First-principles data

W (Pm-3n), Na on W's site, the lowest of the inequivalent sites | r2SCAN | partial charge on sodium from Bader analysis 0.72 e | local magnetic moment on Na 0 Bohr magnetons | relaxation volume 0.8 Å^3 | shortest Na-W interatomic distance 2.56 Å
NbC (Fm-3m), Na migration by the vacancy mechanism, on Nb's site, paired with a vacancy of Nb | r2SCAN | QB(Na, TS) from Bader charge analysis 0.80 e | μ(Na) at the transition state 0 Bohr magnetons | relaxation volume ΔV_rel at the transition state 4.9 Å^3 | nearest sodium-carbon distance at the transition state 2.30 Å | nearest sodium-niobium distance at the transition state 2.97 Å